Simulation summary

NdCuO₃ (Pnma, No. 62)
functional: r²SCAN+U with the gap of HSE06, with independent particles
film k at 365 nm: 1.25
n_film(365 nm): 2.30

CrHf₂Ge₂TaN₈ (P222₁, No. 17)
functional: a learned potential, harmonic, on a structure that the potential relaxed and DFT didn't
MLIP-predicted lowest ω_opt(Γ) (< 0 if imaginary): 39 cm-1
ML-potential frequency of the top Gamma-point phonon excluding the LO shift: 815 cm-1
lowest vibrational wavenumber among modes that double the unit cell (machine-learned force field, negative when imaginary): 30 cm-1
imaginary soft-mode frequency from an ML potential (most negative value, 0 if none): 0 cm-1
highest phonon frequency from a machine-learned interatomic potential: 815 cm-1
average vibrational frequency calculated with a machine-learned force field: 400 cm-1

In₆TeO₁₂ (R3̄, No. 148)
functional: hybrid DFT (HSE06)
theoretical bandgap energy: 2.87 eV

BaSrMgIrO₆ (F4̄3m, No. 216)
functional: hybrid DFT (HSE06)
remark: with a line 97% as strong at 639 cm⁻¹
HSE06 frequency of the most intense IR mode: 304 cm-1